hybrid DFT (HSE06) predicts that Ti substituting for Ta (8-fold site) in TaMo (space group I4/mmm) (1 in 16) has a substitution energy of 0.30 eV.

In experiments on O5Ta2 (phase not stated), the band gap is 4.2 eV (300 K). DFT (LDA) predicts that O5Ta2 (space group #65) has a calculated largest gap near EF of 2.069 eV and a calculated energy separation between the highest filled and lowest empty states of 2.069 eV.

hybrid DFT (HSE06) predicts that Ga-site Si (site 2 of 3) in Ca2Ga4Pd3Pt (space group #21) (1 of 12 replaced) has a near-Fermi-level density of states (DOS, window half-width ≈ 0.4 eV) of 0.372 states/eV per atom.

DFT (PBEsol) predicts that the (100) face of BaGeIr (space group #129) (slab thickness = 10.5 Å) has a work function φ of 2.66 eV.

r2SCAN+SOC predicts that a neutral vacant Cu site in Al3Cu2Ir (space group #123) (24 atoms per supercell, pure elements as reference) has a defect formation energy of 0.21 eV.

DFT (PBEsol) predicts that the (110) face of CuHfPd (space group #107) (slab thickness = 9.5 Å) has a near-Fermi-level density of states (DOS, window half-width ≈ 0.2 eV) of 0.488 states/eV per atom.

r2SCAN+D3(BJ)-ATM gives a neutral H interstitial in BaCaRu2O8 (space group R-3) (36-atom cell) a total spin moment ms of the cell of 11 Bohr magnetons and a maximum site-projected spin moment of 0.941 Bohr magnetons.

hybrid DFT (HSE06) gives a neutral vacant Mo site in Cr4Mo (space group #87) (25-atom supercell, Mo-rich conditions) (remark: doubtful: it includes the strain energy of another functional's geometry) a defect formation energy of 4.02 eV.

r2SCAN+rVV10 gives neutral antisite In on the Sb sublattice (site 3 of 5) in InSb5Te9 (space group #156) (45 atoms per supercell, pure elements as reference) a defect formation energy of -0.61 eV.

DFT (LDA) predicts that a neutral native S interstitial in S5Te2Zn7 (space group #8) (28 atoms per supercell, pure elements as reference) (remark: doubtful: it includes the strain energy of another functional's geometry) has a defect formation energy of 1.03 eV.

DFT (r2SCAN) gives the (11-20) face of As2K2PbSn (space group #156) (slab thickness = 6.3 Å) an EA of 2.78 eV.

DFT (PBEsol) gives a neutral Ir interstitial in Ir2Cu3Al5 (space group C2/m) (30-atom cell, from the pure elements) a defect formation energy of -0.57 eV.

hybrid DFT (HSE06) predicts that BaGdO3 (space group #167) (remark: doubtful: it includes the strain energy of another functional's geometry) has a formation energy per atom of -2.62 eV/atom.

DFT (r2SCAN) gives Ge2InMg3Pd2Ru (space group #38) an incompressibility of 105 GPa.

HISS predicts that the (001) face of Cl4Gd2S (space group #15) (slab thickness = 6.8 Å) has a calculated E_gap of 4.43 eV.

SOGGA gives the (010) surface of Hf3Ti2In (space group Cmmm) (6.6 Å film) a near-Fermi-level density of states (DOS, window half-width ≈ 0.2 eV) of 2.092 states/eV per atom.

r2SCAN+rVV10 gives the (010) surface of SrMg3SnN4 (space group Cm) (6.9 Å film) an EA of 3.64 eV.

hybrid DFT (HSE06) gives the (10-11) face of AuIn4Ni2 (space group #166) (slab thickness = 7.2 Å) a calculated E_gap of 0.00 eV.

MACE-MPA-0 (machine-learned potential) predicts that Ca-site Na in CaCl3K (space group #63) (1 of 6 replaced) has a substitution energy of 3.28 eV.

DFT (PBEsol) predicts that TaNi5PdAl (space group P4/mmm) has a near-Fermi-level density of states (DOS, window half-width ≈ 0.4 eV) of 0.391 states/eV per atom and a ΔH_mix relative to TaPd6Al (P4/mmm) and TaNi6Al (P4/mmm) of 57.59 meV atom⁻¹.

DFT (LDA) predicts that Br6KRbRe (space group #216) (remark: not the ground state) has a formation energy per atom of -1.26 eV/atom.

PBEsol+DMFT gives CaSb4V3 (space group #69) a largest local d moment surviving at long times in the paramagnet of 0.590 Bohr magnetons and a largest instantaneous d-electron local moment of 2.006 Bohr magnetons.

vdW-DF3-opt2 predicts that Pd-site Y in In3Pd2 (space group #164) (with 5.56% yttrium) has a near-Fermi-level density of states (DOS, window half-width ≈ 0.4 eV) of 0.347 states/eV per atom.

DFT (PBEsol) gives AuCuO4Rb2 (space group #38) (remark: doubtful: it relaxed to a cell whose proportions differ from the given one's by over 8%) a V/N of 20.5 Å³/atom.

HSEsol+SOC gives the (110) face of IrPtRh2 (space group #123) (slab thickness = 5.7 Å) a calculated E_gap of 0.00 eV.

MACE-MPA-0 (machine-learned potential) predicts that the (11-20) surface of Co2AgAl4 (space group R-3m) (7.0 Å film) has a specific surface energy of 1.37 J m-2.

hybrid DFT (HSE06) gives Mg4Pd5Bi4 (space group R3m) a near-Fermi-level density of states (DOS, window half-width ≈ 0.4 eV) of 0.297 states/eV per atom.

PET-OMAD-S (machine-learned potential) gives the (001) surface of Ca5Pd2 (space group C2/c) (7.6 Å film) a specific surface energy of 0.69 J m-2.

DFT (PBEsol) predicts that a slab model of the (110) surface of Ag2RuSc3 (about 9 Å thick, orientation given in the ordered crystal's axes, with magnesium in place of the outermost silver) has a work function φ of 4.10 eV.

HISS gives the (11-20) face of F3Ni (space group #148) (slab thickness = 9.6 Å) (remark: doubtful: the result may owe much to the strain of another method's geometry) a calculated E_gap of 2.49 eV.

DFT (PBEsol) predicts that a neutral vacant Al site (next to 4 P) in ordered AlP0.75As0.25 (space group #25) (simulation box of 32 atoms) (remark: doubtful: the moment doesn't fit the electron count, so bands are partly filled on this k-mesh) has a total spin moment ms of the cell of 1.888 Bohr magnetons and a maximum site-projected spin moment of 0.226 Bohr magnetons.

DFT (PBEsol) gives the (110) face of Mg2Ni2Sc3 (space group #65) (slab thickness = 10.8 Å) a mean distance to the closest neighbouring atom of 2.619 angstrom, a film thickness measured between the outermost atomic centers of 10.18 angstrom and a smallest interatomic separation of 2.355 angstrom.